Computed values

spinel cadmium thioaluminate, chlorine incorporated on the sulfur sublattice by a hydrogen-like model (on r²SCAN+rVV10's band mass) (remark: a hydrogen-like estimate) => Cl donor level below the conduction band minimum (HSE06) 0.06 eV, deepest defect level from the nearest band edge (HSE06) 0.06 eV
Tl2SrO2 in R-3m, Cl on O's site by a hydrogen-like model (on r²SCAN+rVV10's band mass) (remark: a hydrogen-like estimate) => Cl donor level below the conduction band minimum (HSE06) 0.01 eV, deepest defect level from the nearest band edge (HSE06) 0.01 eV